Calculated properties

formula & method & ideal work of separation (W_sep) [J m-2] & shortest interatomic distance across the interface [Å] & dipole-induced potential shift at the interface [eV] \\
\hline
film of Ba₃In₂O₆(001) on PbSe(100) & r²SCAN+rVV10 & 0.990 & 2.43 & -1.43 \\
film of NaBiO₃(0001) on AlInN₂(010) [wurtzite (10-10)] & r²SCAN+rVV10 & 0.929 & 2.14 & -1.47 \\